1. trisilylamine adsorbed on bare Rh(111), coverage 1.01 per nm², reacted: split into Si3NH3 (on Rh) and 6 × H (on Rh), 6 Si-H bonds opened: r2SCAN+rVV10 shortest bond from adsorbate Si to surface Rh 2.30 Å, shortest bond from adsorbate N to surface Rh 2.20 Å, shortest bond from adsorbate H to surface Rh 1.78 Å